Computed values

Crystal  Space group  Case  Method  Remark  Result
an adlayer of NO on Al/Cu-terminated η2-CuAl(001) (axes b < c < a)  -  1.23 nm² cell  r2SCAN+rVV10//rev-vdW-DF2  not checked against measurements  average chemisorption or physisorption energy per adsorbate at 0.8 per nm², negative if bound -2.60 eV
(110) face of zinc-blende ZnS covered with one H₂S per outermost zinc atom, with one in three molecules dissociated into SH and H  -  band of the S-H stretch of hydrogen-bonded SH2 bonded to Zn (the lower in wavenumber of 2 such; one mode per cell), 1.2 nm² per periodic cell  PBEsol  not checked against measurements; rough, from few k-points  integrated IR absorption intensity per cell, summed over both in-plane polarisations 4800 km/mol
HfO2  Pca21  N on O's site next to Sc on Hf's site, in its lowest form at each charge  r2SCAN  not checked against measurements  relaxation volume in charge state +1 with the Fermi level at the valence band maximum 4.5 Å3; Ω_rel for q = +1 with EF at the conduction-band minimum 6.3 Å3
TiB2  P6/mmm  interstitial In  optB86b-vdW on r2SCAN geometries  not checked against measurements; may not be converged with the cell's size; it pushes an atom of B off its site  E_sol(In) vs. bulk In 13.34 eV